Computed values

HfSe$_8$Si$_3$ (C2/m) was studied in LDA, where its density of states within about 0.4 eV of the Fermi level equals 0.270 states/eV per atom.

Within PBEsol+DMFT, CrO2 (R3m) is found to have a largest lasting moment of a d shell in the paramagnet of 0.043 μB and a largest instantaneous moment of a d shell of 1.757 μB.

Experimentally, LiBi4Nb3O14 (C2/c) has a band gap of 3.0 eV. LiBi4Nb3O14 (C2/c) was studied in r²SCAN, where its calculated band gap equals 3.19 eV.

Within GGA-PBEsol, Cd$_2$Se$_3$Te$_3$Zn$_4$ (P3m1) (remark: without LO-TO splitting) is found to have a highest zone-center phonon of 222 cm-1.

HfTaSnTe6 (P3m1) was studied in OFR2 (remark: doubtful: it includes the strain energy of another functional's geometry), where its formation energy equals -0.43 eV/atom.

AgF$_6$KPt (P312) was studied in DD-r2SCANH, where its calculated smallest direct gap equals 6.460 eV.

Within HSE06+D3, HP1-SiS2 (P21/c) (-1.2% uniaxial strain along [001]) is found to have a calculated band gap of 4.31 eV.

Within r2SCAN+D3(BJ), C3H3IN2O3 (P21/m) (remark: without LO-TO splitting) is found to have a highest zone-center phonon of 3193 cm-1.